First-principles data

L12 titanium trialuminide (No. 221), Nb_{Al} center, site fraction 1/24 / r2SCAN meta-GGA / cell length a: 3.971 Å / doped-site bond distance d_avg, averaged over the 12 nearest neighbours: 2.807 Å / volumetric strain based on volume per atom: 1.099 %
Ag2Pt2AlGa (Pm) / GGA-PBEsol / mean density of states in a window of roughly ±0.4 eV centred on E_F: 0.253 states/eV per atom / mixing enthalpy with respect to Pmc21 Ag4AlGa and Pmc21 Pt4AlGa: -67.26 meV per atom
ordered Sb2S0.5Te2.5, V_{Sb}[0] center (site 3 of 4) in a sheet, periodic cell with 20 atoms / GGA-PBEsol (remark: doubtful: the moment doesn't fit the electron count, so bands are partly filled on this k-mesh) / calculated widest gap in the density of states around E_F: 0.511 eV / calculated energy gap between occupied and unoccupied states: 0.000 eV
In3Ga3Al2As8 (Cm), Be substituting for Al (site 1 of 2), 1 in 6 / SevenNet-0 (machine-learned potential) / substitution energy: 0.8 eV